r2SCAN+rVV10 shifted to the HSE06 gap predicts that KGeICl$_2$ (#11) has a theoretical blueshift of the absorption onset from the bandgap of 0.20 eV, an E$_{onset}$ (direct absorption, α = 10/μm) of 3.09 eV, an α$_{direct}$ at λ = 589 nm of 0.00 per μm and an ideal solar cell efficiency η (thickness L = 0.5 μm, direct absorption) of 5.1 %.
r2SCAN predicts that Y$_2$Ir$_3$Ga (#166) has a V/N of 17.8 Å3/atom.